HoP5 (P21/m, #11) was studied in r²SCAN, where its √⟨u_a²⟩ of Ho at 298 K equals 0.086 Å, its u_rms(Ho) along b at 298 K equals 0.075 Å, its root mean square atomic displacement (Ho, ∥ c, 298 K) equals 0.074 Å, its √⟨u_a²⟩ of P at 298 K equals 0.085 Å, its u_rms(P) along b at 298 K equals 0.080 Å and its root mean square atomic displacement (P, ∥ c, 298 K) equals 0.081 Å.

MnTiO3 (R3c) was studied in r2SCAN+U, where its root mean square atomic displacement (Mn, ∥ c, 298 K) equals 0.084 Å, its rms displacement of Mn perpendicular to c at 298 K equals 0.075 Å, its root mean square atomic displacement (Ti, ∥ c, 298 K) equals 0.061 Å, its rms displacement of Ti perpendicular to c at 298 K equals 0.063 Å, its root mean square atomic displacement (O, ∥ c, 298 K) equals 0.080 Å and its rms displacement of O perpendicular to c at 298 K equals 0.074 Å.

Within r²SCAN, Zr2Pd2InBi (I-42d) is found to have a root mean square atomic displacement (Zr, ∥ c, 298 K) of 0.071 Å, an rms displacement of Zr perpendicular to c at 298 K of 0.072 Å, a root mean square atomic displacement (Pd, ∥ c, 298 K) of 0.075 Å, an rms displacement of Pd perpendicular to c at 298 K of 0.075 Å, a root mean square atomic displacement (In, ∥ c, 298 K) of 0.074 Å and an rms displacement of In perpendicular to c at 298 K of 0.077 Å.

Within r²SCAN, KNaPrTaO5 (P4/nmm, #129) is found to have a root mean square atomic displacement (K, ∥ c, 298 K) of 0.207 Å, an rms displacement of K perpendicular to c at 298 K of 0.130 Å, a root mean square atomic displacement (Na, ∥ c, 298 K) of 0.093 Å, an rms displacement of Na perpendicular to c at 298 K of 0.096 Å, a root mean square atomic displacement (Pr, ∥ c, 298 K) of 0.083 Å and an rms displacement of Pr perpendicular to c at 298 K of 0.068 Å.

MnPS4 (C2/m, #12) was studied in r2SCAN+rVV10, where its √⟨u_a²⟩ of Mn at 298 K equals 0.091 Å, its u_rms(Mn) along b at 298 K equals 0.065 Å, its root mean square atomic displacement (Mn, ∥ c, 298 K) equals 0.064 Å, its √⟨u_a²⟩ of P at 298 K equals 0.095 Å, its u_rms(P) along b at 298 K equals 0.076 Å and its root mean square atomic displacement (P, ∥ c, 298 K) equals 0.077 Å.

Sr2Sc2(B2O5)(BO3)2 (P-1, #2) was studied in r²SCAN, where its √⟨u_a²⟩ of Sr at 298 K equals 0.084 Å, its u_rms(Sr) along b at 298 K equals 0.092 Å, its root mean square atomic displacement (Sr, ∥ c, 298 K) equals 0.085 Å, its √⟨u_a²⟩ of Sc at 298 K equals 0.069 Å, its u_rms(Sc) along b at 298 K equals 0.068 Å and its root mean square atomic displacement (Sc, ∥ c, 298 K) equals 0.075 Å.

Sr3Mn2TiO9 (P-3m1) was studied in r2SCAN+U, where its root mean square atomic displacement (O, ∥ c, 298 K) equals 0.081 Å and its rms displacement of O perpendicular to c at 298 K equals 0.081 Å.

Within r²SCAN, KPdZrF7 (Pnna) is found to have a √⟨u_a²⟩ of K at 298 K of 0.179 Å, a u_rms(K) along b at 298 K of 0.148 Å, a root mean square atomic displacement (K, ∥ c, 298 K) of 0.122 Å, a √⟨u_a²⟩ of Pd at 298 K of 0.079 Å, a u_rms(Pd) along b at 298 K of 0.098 Å and a root mean square atomic displacement (Pd, ∥ c, 298 K) of 0.103 Å.